Calculated properties

* GaAlInP2Sb [Cm]: HSE06 cell volume per atom 24.9 Å^3/atom